First-principles data

crystal & measured & method & remark & result \\
\hline
ZrSi$_2$/CdTe(001) stack & - & r²SCAN with HSE06 band edges & this method failed a lab check: a barrier's change between two contacts on one III–V crystal; this method failed a lab check: a barrier's change between two nitrides or other such compounds on Si or Ge & n-type Schottky barrier 0.507 eV; p-type Schottky barrier 0.736 eV \\
monoclinic Ni$_3$Sn$_4$(001) deposited on tetragonal ZrO$_2$(100) & - & r²SCAN+rVV10 with HSE06 band edges & this method failed a lab check: a barrier's change between two metals on one substrate & n-type Schottky barrier 1.75 eV; p-type Schottky barrier 3.94 eV \\
tetragonal Hf$_5$Te$_4$(110) deposited on orthorhombic Ca$_2$Ge(001) & - & r²SCAN+rVV10 with HSE06 band edges & this method failed a lab check: a barrier's change between two metals on one substrate & n-type Schottky barrier 0.691 eV; p-type Schottky barrier 0.00335 eV \\
Cu(001) in contact with ZrO$_2$(100) (polar orthorhombic hafnia structure) & Cu on ZrO2: Schottky barrier for electrons = 3.25 eV (ALD film on (100) Si, internal photoemission) & r²SCAN+rVV10 with HSE06 band edges & - & n-type Schottky barrier 1.37 eV \\
fcc Al(111) deposited on monoclinic Nb$_2$O$_5$(100) & - & r²SCAN+rVV10 with HSE06 band edges & this method failed a lab check: a barrier's change between two metals on one substrate & n-type Schottky barrier 0.249 eV; p-type Schottky barrier 3.86 eV \\
fcc Pt(100) deposited on tetragonal AlInAs$_2$(001) [zincblende (100)] & - & r²SCAN+rVV10 with HSE06 band edges & this method failed a lab check: a barrier's change between two metals on one substrate & n-type Schottky barrier 0.531 eV; p-type Schottky barrier 0.867 eV \\
cubic LuPd(110) deposited on orthorhombic SrCaSn(100) & - & r²SCAN+rVV10 with HSE06 band edges & this method failed a lab check: a barrier's change between two metals on one substrate & n-type Schottky barrier 0.181 eV; p-type Schottky barrier 0.438 eV \\
trigonal Ti$_3$O(0001) deposited on c-BN(111)B & - & r²SCAN+rVV10 with HSE06 band edges & this method failed a lab check: a barrier's change between two metals on one substrate & n-type Schottky barrier 4.62 eV; p-type Schottky barrier 1.18 eV \\
Fm-3m Ag(100) on Fd-3m ZnGa2O4(100) & - & r²SCAN+rVV10 with HSE06 band edges & this method failed a lab check: a barrier's change between two metals on one substrate & n-type Schottky barrier 0.305 eV; p-type Schottky barrier 4.11 eV \\
Pnma PtSi(101) on F-43m BP(110) & - & r²SCAN+rVV10 with HSE06 band edges & this method failed a lab check: a barrier's change between two metals on one substrate & n-type Schottky barrier 1.13 eV; p-type Schottky barrier 0.821 eV \\
Fm-3m Co(111) on P-3m1 La2O3(0001) & - & r²SCAN+rVV10 with HSE06 band edges & this method failed a lab check: a barrier's change between two metals on one substrate & n-type Schottky barrier 1.78 eV; p-type Schottky barrier 3.49 eV \\
orthorhombic NiSi(011) deposited on monoclinic HgCdO$_2$(100) & - & r²SCAN+rVV10 with HSE06 band edges & this method failed a lab check: a barrier's change between two metals on one substrate & n-type Schottky barrier 0.154 eV; p-type Schottky barrier 1.70 eV \\